DFT results

Crystal  Symmetry  System  Method  Remark  Static permittivity
AcLaLi₄K₂As₄  C2/m, monoclinic  (001) in-plane biaxial strain of -0.5%  r2SCAN  doubtful  18